First-principles data

DFT-HSE06 predicts that CaAlSnH in P3m1 (remark: without LO-TO splitting) has a highest optical phonon frequency at Γ of 1367 1/cm.

DFT-PBEsol gives niobium tungsten germanide (NbWGe) in P-62m, #189 a K_0 of 234 GPa.

DFT-PBEsol predicts that intermetallic TaPd in P4/nmm, #129 (+0.8% uniaxial strain along [100]) (remark: without LO-TO splitting) has a highest optical phonon frequency at Γ of 195 1/cm.

DFT-r2SCAN gives Zr3Ti6CN2 in C2/m, #12 a Zr–neighbour distance averaged over the 2 closest atoms of 2.341 Å.

MACE-MPA-0 (machine-learned potential) predicts that intermetallic TiRhAl in P6_3/mmc, #194 has a formation enthalpy of -0.8 eV per atom.

DFT (LDA) gives silver gallium aluminum telluride (AgGa4AlTe8) in P-42m, #111 a volume per atom of 29 Å³ per atom.

DFT-PBEsol gives ordered K0.5Rb0.5CaAs0.5Sb0.5 in P4mm, #99 a conduction-band effective mass of 0.23 m_0.

DFT-PBEsol gives W2MnRu in Fm-3m (remark: without LO-TO splitting) a highest optical phonon frequency at Γ of 137 1/cm.

PET-OMat-S (machine-learned potential) predicts that intermetallic V2Mn in I4/mmm, #139 has a stiffness matrix element C44 of 79.10 GPa, a Poisson's ratio (Voigt–Reuss–Hill average) of 0.315, a speed of sound (longitudinal, polycrystalline) of 6.874 km/s, a polycrystalline transverse sound velocity of 3.573 km/s and a θ_D^el of 515.3 K.

PET-OMat-S (machine-learned potential) gives magnesium metasilicate post-perovskite in Cmcm, #63 (+3.38% shear strain between [010] and [100]) a lowest zone-centre optic mode frequency (negative when imaginary) of 189.0 1/cm.

DFT-HSE06 predicts that ruthenium iridium lead oxide (RuIrPbO6) in P312, #149 (at 8 GPa) (remark: doubtful) has a density of states within about 0.2 eV of the Fermi energy of 0.044 states/eV per atom, a spin polarization around the Fermi energy of 79.54 % and a maximum local spin moment of 1.821 μ_B.

PET-MAD-S 1.6 (machine-learned potential) predicts that ordered MoSb0.5P0.5 in Pmn2_1, #31 has a formation enthalpy of -0.2 eV per atom.

DFT-PBEsol predicts that ordered Mg0.5Hg0.5S in P-4m2, #115 (-1% uniaxial strain along [100]) has a calculated minimum direct energy gap of 1.019 eV.

DFT-PBEsol gives HgGa2S2Se2 in C2 (at 3 GPa) (remark: without LO-TO splitting) a highest optical phonon frequency at Γ of 359 1/cm.

DFT (LDA) predicts that InAsS in P2_1/m, #11 (+1.6% uniaxial strain along [100]) (remark: without LO-TO splitting) has a highest optical phonon frequency at Γ of 283 1/cm.

DFT-r2SCAN gives zinc copper silicide (ZnCuSi) in F-43m, #216 (on the lattice of AuCuSi) a bulk resistivity at room temperature of 8 micro-ohm cm.

revPBE0 predicts that rubidium potassium tantalum selenide (RbK2TaSe4) in I-42m, #121 has a calculated energy gap of 3.8 eV.

PET-OMat-S (machine-learned potential) predicts that calcium silver zinc silicide (CaAgZnSi2) in I-4m2, #119 (+3% biaxial strain in the (001) plane) has a lowest zone-centre optic mode frequency (negative when imaginary) of 67.47 1/cm.

WC predicts that CsInO2 in R-3m has a formation enthalpy of -1.5 eV per atom.

AM05 predicts that PtCuPSe2 in Cmc21 (on the lattice of PtCuPS2) has a density of states within about 0.2 eV of the Fermi energy of 0.091 states/eV per atom.

PBEsol+SOC gives intermetallic Sc3RhZn2 in P4/mmm, #123 a calculated energy gap of 0.0 eV.

DFT-PBEsol predicts that CsZnBiF6 in P312 (-1.5% biaxial strain in the (10-10) plane) has a lowest zone-centre optic mode frequency (negative when imaginary) of -38.50 1/cm, a ⟨ε_∞⟩ of 2.349 and a mean long-wavelength refractive index of 1.533.

DFT-HSE06 gives ordered Cd0.4Zn0.6S0.4Te0.6 in R3m, #160 (+2.4% biaxial strain in the (0001) plane, other dimensions held) a ⟨d_NN⟩ of 2.592 Å, a shortest Zn–X distance (X in the first shell) of 2.355 Å and a largest Zn–ligand distance in the first coordination shell of 2.685 Å.

optB88-vdW predicts that copper indium oxide (CuInO2) in Pna2_1, #33 (remark: doubtful: it includes the strain energy of another functional's geometry) has a formation enthalpy of -1.1 eV per atom.